Simulation summary

compound  symmetry  functional  remark  cell volume per atom [A^3/atom]
InB3Sb4  #8  DFT-LDA  -  21.3
Y2CuGa  Fm-3m  MS-PBEl  -  22.2
CrCu3  Fm-3m  MACE-MPA-0 (machine-learned potential)  not the ground state  12.8
Hf2PtS6  P-3m1  r2SCAN+D3(BJ)  -  21.1